| Compound | Symmetry | Case | Functional | Result |
|---|---|---|---|---|
| zinc-blende Ge0.5Si0.5 | F-43m | Au at an interstitial site (Au_i) | HSE | minimum Au–Si interatomic distance in charge state +1 2.43 Å; minimum Au–Si interatomic distance in charge state 0 2.44 Å |
| ordered Ge0.25Si0.75 | P-4m2 | Ge-site Au (Au_Ge), an ordered alloy | DD-RSH-CAM | minimum Au–Si interatomic distance in charge state +1 2.43 Å; Au off-site displacement, q = +1 0.03 Å; minimum Au–Si interatomic distance in charge state 0 2.41 Å; Au off-site displacement, q = 0 0.02 Å; minimum Au–Si interatomic distance in charge state -1 2.39 Å; Au off-site displacement, q = -1 0.08 Å |